Within r2SCAN+rVV10, the band of the symmetric Si-N stretch of N bonded to two C and Si (mixed with the Si-C stretch of CH3 bonded to Si; symmetric N-C stretch of CH3 bonded to N; one mode per cell) at the reacting site after the step O-H* + SiMe2(NMe2)2 → O-SiMe(NMe2)2* + CH4 on OH-terminated α-cristobalite SiO2(101) with 4.9 single Si-OH groups per nm² (1.6 nm² supercell) (remark: not checked against measurements; the product may have lower forms; less sure, as it couples to atoms that were held) is found to have a per-cell infrared absorption intensity for light polarized normal to the surface of 0.1 km/mol.